Simulation summary

PBEsol + SOC run on BiPtSe (#198) finished: bulk resistivity at room temperature = 51.0 μΩ·cm
r2SCAN + SOC run on CsCl-type BaS, holes in the valence band finished: peak thermoelectric power factor per relaxation time at room temperature = 22 ×10¹⁰ W/(m K² s), peak thermoelectric power factor per relaxation time at 600 K = 67 ×10¹⁰ W/(m K² s), peak thermoelectric power factor per relaxation time at 900 K = 110 ×10¹⁰ W/(m K² s)